First-principles data

Within transition-state theory on r2SCAN+rVV10, the reaction O-H* + MoF6 → O-MoF5* + HF on methylated amorphous SiO2 as a model for SiOCH, with 2.8 Si–CH3 nm⁻² and 1.4 OH nm⁻² (1.45 nm² cell, gas at 10 Pa) (remark: this method missed its lab check on sticking probabilities; one patch of a glass that a learned potential made; the slab may have a lower form) is found to have a common logarithm of the net per-site reaction rate in s⁻¹ at 150 °C, competition from other reactions ignored of -3.7, a common logarithm of the net per-site reaction rate in s⁻¹ at 250 °C, competition from other reactions ignored of -3.1, a common logarithm of the net per-site reaction rate in s⁻¹ at 350 °C, competition from other reactions ignored of -2.7 and a common logarithm of the net per-site reaction rate in s⁻¹ at 450 °C, competition from other reactions ignored of -2.4.